Computed values

Within r2SCAN+rVV10//rev-vdW-DF2, the reaction HfH(NH)* → HfH* + NH* on Hf/N-terminated HfN(100) (remark: the same calculation in rev-vdW-DF2 missed its lab check) is found to have an activation barrier from the adsorbed reactant of 2.46 eV. An O atom (neighbours Ga at 2.02 Å (which has 5 O), In at 2.07 Å (5 O), In at 2.11 Å (5 O), Ga at 2.20 Å (5 O); 2.73 Å from the defect) at an O vacancy (charge 0; the missing O was bonded to 2 In and 2 Ga; nearest metals Ga at 1.5 Å, In at 1.9 Å, In at 2.3 Å, Ga at 2.5 Å and Ga at 3.4 Å) in indium gallium oxide (amorphous, 1 In per 2 Ga) (broadening = 1 eV, energy calibrated to expt. ZnO peak) was studied in r2SCAN with half a core hole (remark: not checked against measurements; a learned potential made the glass), where its peak cross-section of the O K-edge absorption (1st of 3 peaks) equals 0.93 Mb, its peak cross-section of the O K-edge absorption (2nd of 3 peaks) equals 0.83 Mb and its peak cross-section of the O K-edge absorption (3rd of 3 peaks) equals 1.02 Mb.